First-principles data

PBEsol gives P-site Si in a sheet of MgP2SnS6 (1-in-6 replacement) a total magnetization of the cell of 0.999 Bohr magnetons and a largest local magnetic moment (spin contribution) of 0.066 Bohr magnetons.
r²SCAN predicts that half-Heusler titanium cobalt antimonide has a V/N of 16.7 A^3/atom.
PBEsol predicts that neutral O in an interstitial position in cubic CaAu5 [F-43m] (24-atom supercell, Ca-rich conditions) has a defect formation energy of -0.32 eV.
PBE predicts that a (0001) film of Ir2Ni (about 13 Å thick ({111} on the underlying cubic axes), with Ru for the outermost Ir) has a mean nearest-neighbour distance of 2.557 Å, a height difference Δz between the highest and lowest atoms of 10.42 Å and a first-neighbor distance from a substitutional site to the film's host atoms of 2.526 Å.